Calculated properties

With rVV10, we obtain for neutral antisite tungsten on the tellurium sublattice (site 3 of 3) in W3MoS5Te3 (Cm, no. 8) (supercell of 24 atoms) (remark: doubtful) a net spin moment of the cell of 0.156 μB and a largest spin moment on one atom of 0.050 μB.
With rSCAN, we obtain for tin substituting for aluminum (site 2 of 2) in ordered In0.75Al0.25N (P3m1, no. 156) (25% Sn-doped) (remark: doubtful) a net spin moment of the cell of 0.086 μB and a largest spin moment on one atom of 0.024 μB.
With LAK, we obtain for sulfur substituting for chlorine (site 3 of 3) in a sheet of VNICl3 (16.7% S-doped) (remark: doubtful) a net spin moment of the cell of 0.500 μB and a largest spin moment on one atom of 0.118 μB.
Calculations on iron substituting for vanadium in α-copper(II) orthovanadate (P-1, no. 2) (1/4 substitution) with r²SCAN+rVV10 yield a net spin moment of the cell of 7 μB and a largest spin moment on one atom of 0.979 μB.